Simulation summary

Formula  Case  Functional  Remark  Result
dissociation of an adsorbed C6 chain into CCCC* and C2* on the Mo(321) surface  chain-C6: a chain of bare carbon atoms  harmonic transition-state theory on optB88-vdW//rev-vdW-DF2  the same calculation in rev-vdW-DF2 missed its lab check on barriers; further bonds break past the saddle  200 °C forward rate constant, log10(k/s⁻¹) 8.3; 300 °C forward rate constant, log10(k/s⁻¹) 9.2; 400 °C forward rate constant, log10(k/s⁻¹) 9.8; log10 of the reverse rate constant in s⁻¹ at 300 °C, per site at unit coverages 2.9
CH2C(C)CHO* → CH2C(C)CO* + H* on Ru(10-15)  -  harmonic transition-state theory on optB88-vdW//rev-vdW-DF2  the same calculation in rev-vdW-DF2 missed its lab check on barriers  200 °C forward rate constant, log10(k/s⁻¹) 7.2; 300 °C forward rate constant, log10(k/s⁻¹) 8.2; 400 °C forward rate constant, log10(k/s⁻¹) 8.9; log10 of the reverse rate constant in s⁻¹ at 300 °C, per site at unit coverages 6.9
elementary step SiHCH2CHCH2* → SiCH2CHCH2* + H* on the Si-terminated (011) surface of MnP-type RhSi (axes b < a < c)  -  harmonic transition-state theory on RPBE//rev-vdW-DF2  the saddle has no imaginary mode on a rigid slab  200 °C forward rate constant, log10(k/s⁻¹) 11.4; 300 °C forward rate constant, log10(k/s⁻¹) 11.8; 400 °C forward rate constant, log10(k/s⁻¹) 12.1; log10 of the reverse rate constant in s⁻¹ at 300 °C, per site at unit coverages 8.9
reaction C2H4* + O* → CH2CH* + OH* on the Ir(111) surface  -  harmonic transition-state theory on RPBE//rev-vdW-DF2  -  common logarithm of the rate constant of the forward reaction in s⁻¹ per site, at 200 °C and unit coverages 0.2; common logarithm of the rate constant of the forward reaction in s⁻¹ per site, at 300 °C and unit coverages 2.4; common logarithm of the rate constant of the forward reaction in s⁻¹ per site, at 400 °C and unit coverages 3.9; log10 of the reverse rate constant in s⁻¹ at 300 °C, per site at unit coverages 3.6
the reaction AlI* + H* → Al* + HI* on Al/Ir-terminated IrAl(110)  -  harmonic transition-state theory on r²SCAN+rVV10//rev-vdW-DF2  the same calculation in rev-vdW-DF2 missed its lab check on barriers; probably too high; only an estimate, as no saddle converged  common logarithm of the rate constant of the forward reaction in s⁻¹ per site, at 200 °C and unit coverages -15.7; common logarithm of the rate constant of the forward reaction in s⁻¹ per site, at 300 °C and unit coverages -10.5; common logarithm of the rate constant of the forward reaction in s⁻¹ per site, at 400 °C and unit coverages -6.9; log10 of the reverse rate constant in s⁻¹ at 300 °C, per site at unit coverages 8.7
reaction SiOH* → OH* + Si* on Si-terminated tetragonal WSi2(112)  -  harmonic transition-state theory on rev-vdW-DF2  this method missed its lab check on barriers; no saddle, as the path falls straight to the products  200 °C forward rate constant, log10(k/s⁻¹) 9.7; 300 °C forward rate constant, log10(k/s⁻¹) 10.2; 400 °C forward rate constant, log10(k/s⁻¹) 10.5; log10 of the reverse rate constant in s⁻¹ at 300 °C, per site at unit coverages 5.0
dissociation of adsorbed O2 into 2 adsorbed O atoms on Rh(111) at a Cl precoverage of 4.0 nm⁻²  periodic surface cell of 1.01 square nanometres  harmonic transition-state theory on rev-vdW-DF2  this method missed its lab check on clean surfaces' barriers  200 °C forward rate constant, log10(k/s⁻¹) 11.1; 300 °C forward rate constant, log10(k/s⁻¹) 11.4; 400 °C forward rate constant, log10(k/s⁻¹) 11.6; log10 of the reverse rate constant in s⁻¹ at 300 °C, per site at unit coverages -7.4
RhH(PF3)4(a) → RhH(PF3)3(a) + PF3(a), RhAl(110), Al/Rh termination  -  harmonic transition-state theory on r²SCAN+rVV10//rev-vdW-DF2  the same calculation in rev-vdW-DF2 missed its lab check on barriers  200 °C forward rate constant, log10(k/s⁻¹) 6.7; 300 °C forward rate constant, log10(k/s⁻¹) 7.9; 400 °C forward rate constant, log10(k/s⁻¹) 8.6; log10 of the reverse rate constant in s⁻¹ at 300 °C, per site at unit coverages -22.9; log10 of the probability of reaction per surface impingement from the gas at 300 °C -3.9
the reaction SiHCl3* → SiHCl2* + Cl* on Si-terminated hexagonal MoSi2(10-11)  -  harmonic transition-state theory on rev-vdW-DF2  this method missed its lab check on barriers; the saddle is mainly another motion than the bond's breaking; further bonds break past the saddle  200 °C forward rate constant, log10(k/s⁻¹) 8.5; 300 °C forward rate constant, log10(k/s⁻¹) 9.1; 400 °C forward rate constant, log10(k/s⁻¹) 9.5; log10 of the reverse rate constant in s⁻¹ at 300 °C, per site at unit coverages 2.7; log10 of the probability of reaction per surface impingement from the gas at 300 °C -3.6
the reaction SiClN(C(CH3)(NCH3))(CH3)* → Me-amd* + SiCl* on Si-terminated CoSi2(111)  Me-amd: N,N'-dimethylacetamidinate  harmonic transition-state theory on rev-vdW-DF2  this method missed its lab check on barriers  200 °C forward rate constant, log10(k/s⁻¹) 0.8; 300 °C forward rate constant, log10(k/s⁻¹) 2.9; 400 °C forward rate constant, log10(k/s⁻¹) 4.3; log10 of the reverse rate constant in s⁻¹ at 300 °C, per site at unit coverages 4.4
elementary step CH2CH* + * → CH2* + CH* on Si-terminated NiSi2(111)  -  harmonic transition-state theory on rev-vdW-DF2  this method missed its lab check on barriers  200 °C forward rate constant, log10(k/s⁻¹) -8.3; 300 °C forward rate constant, log10(k/s⁻¹) -4.7; 400 °C forward rate constant, log10(k/s⁻¹) -2.2; log10 of the reverse rate constant in s⁻¹ at 300 °C, per site at unit coverages 4.5
SiClF* → SiCl* + F* on Si-terminated C54-TiSi2(111) (17.6 preadsorbed Si/nm²)  periodic surface cell of 1.36 square nanometres  harmonic transition-state theory on r²SCAN+rVV10//rev-vdW-DF2  the same calculation in rev-vdW-DF2 missed its lab check on clean surfaces' barriers; the surface itself rearranges; the layer rearranges into a lower form than its reference; the layer has a lower arrangement that the search missed; the search may have missed a lower arrangement of the layer  200 °C forward rate constant, log10(k/s⁻¹) 1.1; 300 °C forward rate constant, log10(k/s⁻¹) 3.2; 400 °C forward rate constant, log10(k/s⁻¹) 4.6
surface decomposition of Ni(CH2CHCH)* to Ni* + CH2CHCH* over Ni(111)  -  harmonic transition-state theory on rev-vdW-DF2  this method missed its lab check on barriers  200 °C forward rate constant, log10(k/s⁻¹) 8.9; 300 °C forward rate constant, log10(k/s⁻¹) 9.6; 400 °C forward rate constant, log10(k/s⁻¹) 10.0; log10 of the reverse rate constant in s⁻¹ at 300 °C, per site at unit coverages 11.2
CH2CH* dissociation into CH2C* + H* on ScSi(010) (Sc/Si termination, c < a < b setting)  -  harmonic transition-state theory on rev-vdW-DF2  this method missed its lab check on barriers  200 °C forward rate constant, log10(k/s⁻¹) 5.3; 300 °C forward rate constant, log10(k/s⁻¹) 6.6; 400 °C forward rate constant, log10(k/s⁻¹) 7.6; log10 of the reverse rate constant in s⁻¹ at 300 °C, per site at unit coverages 6.7
SiH4* + Cl* → SiH3* + HCl* on the Si-terminated TiSi(210) surface (b < c < a)  -  harmonic transition-state theory on RPBE//rev-vdW-DF2  only an estimate, as no saddle converged  common logarithm of the rate constant of the forward reaction in s⁻¹ per site, at 200 °C and unit coverages 0.6; common logarithm of the rate constant of the forward reaction in s⁻¹ per site, at 300 °C and unit coverages 3.1; common logarithm of the rate constant of the forward reaction in s⁻¹ per site, at 400 °C and unit coverages 4.8; log10 of the reverse rate constant in s⁻¹ at 300 °C, per site at unit coverages 12.2
reaction Ru(dmbd)(CO)* → Ru(dmbd)* + CO* on Al-terminated RuAl(100)  dmbd: 2,3-dimethylbutadiene  harmonic transition-state theory on RPBE//rev-vdW-DF2  -  200 °C forward rate constant, log10(k/s⁻¹) -8.3; 300 °C forward rate constant, log10(k/s⁻¹) -4.5; 400 °C forward rate constant, log10(k/s⁻¹) -1.9; log10 of the reverse rate constant in s⁻¹ at 300 °C, per site at unit coverages 6.6
reaction Al(N(CH3)2)(iPr-amd)* → Al(iPr-amd)* + N(CH3)2* on Al/Ni-terminated NiAl(110)  iPr-amd: N,N'-diisopropylacetamidinate  harmonic transition-state theory on optB88-vdW//rev-vdW-DF2  the same calculation in rev-vdW-DF2 missed its lab check on barriers; the saddle has no imaginary mode on a rigid slab; the saddle is mainly another motion than the bond's breaking  200 °C forward rate constant, log10(k/s⁻¹) 2.4; 300 °C forward rate constant, log10(k/s⁻¹) 4.3; 400 °C forward rate constant, log10(k/s⁻¹) 5.7; log10 of the reverse rate constant in s⁻¹ at 300 °C, per site at unit coverages 9.3
the reaction Mo(N(CH3)2)(NH3)* → Mo(N(CH3)2)(NH2)* + H* on Mo/N-terminated β-Mo2N(001)  -  harmonic transition-state theory on RPBE//rev-vdW-DF2  -  200 °C forward rate constant, log10(k/s⁻¹) 5.2; 300 °C forward rate constant, log10(k/s⁻¹) 6.4; 400 °C forward rate constant, log10(k/s⁻¹) 7.3; log10 of the reverse rate constant in s⁻¹ at 300 °C, per site at unit coverages -1.7
conversion of adsorbed AlCl2 and adsorbed CuI into adsorbed AlCl2I and adsorbed Cu on Al-terminated θ-CuAl2(001)  -  harmonic transition-state theory on r²SCAN+rVV10//rev-vdW-DF2  the same calculation in rev-vdW-DF2 missed its lab check on barriers; the saddle is only one stage's, and another may be higher; DFT didn't follow the whole path  common logarithm of the rate constant of the forward reaction in s⁻¹ per site, at 200 °C and unit coverages 4.9; common logarithm of the rate constant of the forward reaction in s⁻¹ per site, at 300 °C and unit coverages 6.2; common logarithm of the rate constant of the forward reaction in s⁻¹ per site, at 400 °C and unit coverages 7.1
the reaction Ru(CO)* → Ru* + CO* on Ru/Si-terminated CsCl-type RuSi(110)  -  harmonic transition-state theory on rev-vdW-DF2  this method missed its lab check on barriers  200 °C forward rate constant, log10(k/s⁻¹) 7.4; 300 °C forward rate constant, log10(k/s⁻¹) 8.2; 400 °C forward rate constant, log10(k/s⁻¹) 8.8; log10 of the reverse rate constant in s⁻¹ at 300 °C, per site at unit coverages 10.5
elementary step H2* + Cl* → HCl* + H* on TiN(100) with mixed N/Ti termination  -  harmonic transition-state theory on optB88-vdW//rev-vdW-DF2  the same calculation in rev-vdW-DF2 missed its lab check on barriers; freeing the products takes more than this barrier; a reactant or product has no intact minimum  common logarithm of the rate constant of the forward reaction in s⁻¹ per site, at 200 °C and unit coverages -6.3; common logarithm of the rate constant of the forward reaction in s⁻¹ per site, at 300 °C and unit coverages -3.0; common logarithm of the rate constant of the forward reaction in s⁻¹ per site, at 400 °C and unit coverages -0.7
*HCN → *CN + *H on the Si/Ti-terminated Ti5Si3(0001) facet  -  harmonic transition-state theory on RPBE//rev-vdW-DF2  its magnetic state may differ from rev-vdW-DF2's; the program warned about an electronic state  200 °C forward rate constant, log10(k/s⁻¹) -4.1; 300 °C forward rate constant, log10(k/s⁻¹) -1.0; 400 °C forward rate constant, log10(k/s⁻¹) 1.2
*CH3C(CH)OH → *CH3C(CH)O + *H on the Al/Co-terminated CoAl(110) facet  -  harmonic transition-state theory on rev-vdW-DF2  this method missed its lab check on barriers  200 °C forward rate constant, log10(k/s⁻¹) 10.3; 300 °C forward rate constant, log10(k/s⁻¹) 10.8; 400 °C forward rate constant, log10(k/s⁻¹) 11.1; log10 of the reverse rate constant in s⁻¹ at 300 °C, per site at unit coverages 2.8
*SiHCl3 → *SiCl3 + *H on the Ni/Si-terminated NiSi(111) facet  -  harmonic transition-state theory on optB88-vdW//rev-vdW-DF2  the same calculation in rev-vdW-DF2 missed its lab check on barriers  200 °C forward rate constant, log10(k/s⁻¹) 8.2; 300 °C forward rate constant, log10(k/s⁻¹) 8.8; 400 °C forward rate constant, log10(k/s⁻¹) 9.3; log10 of the reverse rate constant in s⁻¹ at 300 °C, per site at unit coverages -2.1; log10 of the probability of reaction per surface impingement from the gas at 300 °C -3.1
the reaction SiHF2* → SiF2* + H* on Co/Si-terminated CoSi(100)  -  harmonic transition-state theory on rev-vdW-DF2  this method missed its lab check on barriers; a stray imaginary mode, so a lower structure may lie near; no saddle was found on the path  200 °C forward rate constant, log10(k/s⁻¹) 12.1; 300 °C forward rate constant, log10(k/s⁻¹) 12.5; 400 °C forward rate constant, log10(k/s⁻¹) 12.8; log10 of the reverse rate constant in s⁻¹ at 300 °C, per site at unit coverages 13.1
elementary step SiIOH* + * → OH* + SiI* on Si-terminated Mo3Si(110)  -  harmonic transition-state theory on optB88-vdW//rev-vdW-DF2  the same calculation in rev-vdW-DF2 missed its lab check on barriers  200 °C forward rate constant, log10(k/s⁻¹) 6.0; 300 °C forward rate constant, log10(k/s⁻¹) 7.1; 400 °C forward rate constant, log10(k/s⁻¹) 7.9; log10 of the reverse rate constant in s⁻¹ at 300 °C, per site at unit coverages 9.9
Ta(CH3)2Cl2(a) → Ta(CH3)2Cl(a) + Cl(a) on the Si-terminated (10-12) face of TaSi2  -  harmonic transition-state theory on RPBE//rev-vdW-DF2  the surface itself rearranges  200 °C forward rate constant, log10(k/s⁻¹) 6.2; 300 °C forward rate constant, log10(k/s⁻¹) 7.3; 400 °C forward rate constant, log10(k/s⁻¹) 8.1; log10 of the reverse rate constant in s⁻¹ at 300 °C, per site at unit coverages 0.8
the reaction CH3C(N)CHO* → CH3C(N)CO* + H* on Cu(111)  -  harmonic transition-state theory on RPBE//rev-vdW-DF2  -  200 °C forward rate constant, log10(k/s⁻¹) 3.2; 300 °C forward rate constant, log10(k/s⁻¹) 5.0; 400 °C forward rate constant, log10(k/s⁻¹) 6.3; log10 of the reverse rate constant in s⁻¹ at 300 °C, per site at unit coverages 9.5
the reaction Ti(CH3)Cl3* → TiCl3* + CH3* on Al-terminated γ-TiAl(110)  -  harmonic transition-state theory on r²SCAN+rVV10//rev-vdW-DF2  the same calculation in rev-vdW-DF2 missed its lab check on barriers; the slab's lower magnetic state isn't used  200 °C forward rate constant, log10(k/s⁻¹) 6.0; 300 °C forward rate constant, log10(k/s⁻¹) 7.4; 400 °C forward rate constant, log10(k/s⁻¹) 8.4; log10 of the probability of reaction per surface impingement from the gas at 300 °C 0.0
Ta(HF)(NH)* decomposition to Ta(NH)* and HF* over the N-terminated (10-11) facet of epsilon-TaN  -  harmonic transition-state theory on optB88-vdW//rev-vdW-DF2  the same calculation in rev-vdW-DF2 missed its lab check on barriers; the barrier may be far too high, as the path may not begin at the reactant's lowest pose; only an estimate, as no saddle converged; a reactant or product has no intact minimum; further bonds break past the saddle  200 °C forward rate constant, log10(k/s⁻¹) 7.0; 300 °C forward rate constant, log10(k/s⁻¹) 8.2; 400 °C forward rate constant, log10(k/s⁻¹) 9.1